DFT results

NV⁻ + Si(side) in a diamond host with lattice strain (−1.4%, +0.4%, +1%)
functional: r2SCAN hyperfine tensor with core polarisation
isotropic part of the ¹³C hyperfine tensor at C1: 155 MHz